First-principles data

r2SCAN predicts that HfGe<sub>3</sub>O<sub>8</sub> [No. 65] has a B<sub>0</sub> of 243 GPa.
PET-MAD-S 1.6 (machine-learned potential) gives BaAsH [No. 160] a B<sub>0</sub> of 33 GPa.
PBEsol gives the Ta-Rh-Cu compound TaRhCu<sub>4</sub> [No. 216] a B<sub>0</sub> of 220 GPa.
PBEsol gives PdSiTe [No. 216] a B<sub>0</sub> of 102 GPa.